Computed values

GFN1-xTB (tight binding) run on monoclinic Ru3PbO8 (C2/m), [001] axis strained by -3%, remaining dimensions unchanged finished: energy relative to the unstrained cell = 6.631 meV/atom, uniaxial stress, positive in tension = -5.534 GPa
SevenNet-0 (machine-learned potential) run on orthorhombic TaCuS3 (Pnma), (001) plane strained biaxially by -1% finished: energy relative to the unstrained cell = 0.887 meV/atom, mean in-plane stress, positive in tension = -0.698 GPa
DFT-PBEsol run on rhombohedral ordered Cd0.5Zn0.5SnO3 (R3), (10-10) plane strained biaxially by +1% finished: energy relative to the unstrained cell = 1.372 meV/atom, mean in-plane stress, positive in tension = 2.004 GPa
SevenNet-0 (machine-learned potential) run on CaCu5-type Co5Y, uniaxial strain ε = -1.5% along [0001] finished: energy relative to the unstrained cell = 1.677 meV/atom, uniaxial stress, positive in tension = -2.577 GPa
DFT (LDA) run on Ge2Y2Te5 (P-3m1), -1.5% biaxial strain in the (0001) plane finished: energy relative to the unstrained cell = 3.632 meV/atom, mean in-plane stress, positive in tension = -1.345 GPa
PET-OMat-S (machine-learned potential) run on tetragonal In4Ag3 (I4/mmm), (001) plane strained biaxially by +3% finished: energy relative to the unstrained cell = 4.299 meV/atom, mean in-plane stress, positive in tension = 0.922 GPa
DFT-PBEsol run on trigonal Ni2CoSi6 (P-3m1), uniaxial strain ε = +1.2% along [0001] (remark: doubtful) finished: energy relative to the unstrained cell = 1.703 meV/atom
PET-OMat-S (machine-learned potential) run on orthorhombic ordered Hg0.25Zn0.75Se0.5Te0.5 (Pmm2), (001) plane strained biaxially by +0.5% finished: energy relative to the unstrained cell = 0.243 meV/atom, mean in-plane stress, positive in tension = 0.276 GPa
DFT-PBE run on ScGaN2 (P3m1), -1% biaxial strain in the (11-20) plane finished: energy relative to the unstrained cell = 1.974 meV/atom, mean in-plane stress, positive in tension = -2.252 GPa
MACE-MPA-0 (machine-learned potential) run on tetragonal Ga8CoY2 (P4/mmm), (110) plane strained biaxially by +2.4% finished: energy relative to the unstrained cell = 9.586 meV/atom, mean in-plane stress, positive in tension = 3.359 GPa
PET-MAD-S 1.6 (machine-learned potential) run on tetragonal WGeSi (I4mm), (100) plane strained biaxially by +1.5% finished: energy relative to the unstrained cell = 7.804 meV/atom, mean in-plane stress, positive in tension = 5.831 GPa
DFT-PBE run on monoclinic cadmium tetraphosphide (P21/c), uniaxial strain ε = +2.25% along [001] (remark: doubtful: it includes the strain energy of another functional's geometry) finished: energy relative to the unstrained cell = -0.703 meV/atom
SevenNet-0 (machine-learned potential) run on Cd3Ga2SnO8 (Cm), -1.2% biaxial strain in the (001) plane finished: energy relative to the unstrained cell = 1.942 meV/atom, mean in-plane stress, positive in tension = -1.931 GPa
PET-OMAD-S (machine-learned potential) run on trigonal trigermanium tetranitride (P31c), (0001) plane strained biaxially by -2.4% finished: energy relative to the unstrained cell = 15.51 meV/atom, mean in-plane stress, positive in tension = -8.373 GPa
rigid-ion Morse (force field) run on ZnSiO3 (Imm2), +2.4% uniaxial strain along [100], other dimensions held finished: energy relative to the unstrained cell = 5.482 meV/atom, uniaxial stress, positive in tension = 7.716 GPa
DFT-PBEsol run on HfTiRu2O8 (P2/m), +2.4% uniaxial strain along [100] finished: energy relative to the unstrained cell = 2.242 meV/atom, uniaxial stress, positive in tension = 2.985 GPa
PET-MAD-S 1.6 (machine-learned potential) run on chalcopyrite-type LiPN2, (001) plane strained biaxially by -0.5% finished: energy relative to the unstrained cell = 0.222 meV/atom, mean in-plane stress, positive in tension = -0.773 GPa
rigid-ion Morse (force field) run on hexagonal barium metatitanate (P63/mmc), uniaxial strain ε = +2% along [1-100] finished: energy relative to the unstrained cell = 3.124 meV/atom, uniaxial stress, positive in tension = 3.675 GPa
PET-OMat-S (machine-learned potential) run on Ni6GeSi (P4/mmm), -1.2% biaxial strain in the (001) plane finished: energy relative to the unstrained cell = 3.114 meV/atom, mean in-plane stress, positive in tension = -3.868 GPa
PBE+D3(BJ) run on Al4S3Se3 (P2/m), +0.75% uniaxial strain along [100] finished: energy relative to the unstrained cell = 0.424 meV/atom, uniaxial stress, positive in tension = 0.959 GPa
MACE-MPA-0 (machine-learned potential) run on h-magnesium monoxide (P63/mmc), uniaxial strain ε = +2.25% along [0001] finished: energy relative to the unstrained cell = 3.392 meV/atom, uniaxial stress, positive in tension = 4.154 GPa
DFT-PBEsol run on monoclinic ordered Sn0.5Si1.5GeC (Pm), shear strain of +1.2% between the [001] and [010] directions finished: energy relative to the unstrained cell = 0.369 meV/atom, shear stress = 0.643 GPa
PET-OMAD-S+D3(BJ) (machine-learned potential) run on RbMg2AsSe (I-4m2), -1.5% biaxial strain in the (001) plane, other dimensions held finished: energy relative to the unstrained cell = 3.671 meV/atom, mean in-plane stress, positive in tension = -1.314 GPa
PET-MAD-S 1.6 (machine-learned potential) run on orthorhombic Ta3Zr2HfN6 (Pmm2), (010) plane strained biaxially by +1% finished: energy relative to the unstrained cell = 3.925 meV/atom, mean in-plane stress, positive in tension = 5.421 GPa